Calculated properties

Formula & Case & Method & Average bond length for the stretching mode [angstrom] \\
\hline
α-quartz SiO2(0001) with 9.7 geminal silanols per nm² & band of the O-H stretch of hydrogen-bonded OH bonded to Si (the lower in wavenumber of 2 such; 2 modes per cell) at the reacting site before the step O-H* + SiMe3(NMe2) → O-SiMe3* + HNMe2, 1.4 nm² cell & rev-vdW-DF2 & 0.993 \\